First-principles data

Q: What does hybrid DFT (HSE06) give for orthorhombic RbSeO2F in Cmc2_1, orthorhombic?
A: The calculated bandgap is 4.23 eV.

Q: What does DFT-PBEsol give for rhombohedral CsK2TbCl6 in R3, rhombohedral?
A: The maximum effective transverse piezoelectric coefficient e31,f is 0.10 C m⁻² and the largest ratio of the squared effective piezoelectric coefficient e31,f to the absolute permittivity is 0.2 GPa.

Q: What does r²SCAN+D4 give for trigonal LiNb2Se4 in P-3m1, trigonal?
A: The formation energy is -1.15 eV per atom.

Q: What does r²SCAN+rVV10 give for orthorhombic GaTeI in Pmn2_1, orthorhombic?
A: The maximum eigenvalue of the hole effective-mass tensor is 36.56 m0, the energy separation to the next band at the valence band maximum is 0.20 eV, the closest approach in energy of the next band to the lowest conduction band in the vicinity of the CBM is 0.00 eV, the minimum energy spacing between the highest and second-highest valence bands near the band edge is 0.14 eV and the avg. intralayer electron eff. mass is 0.29 m0.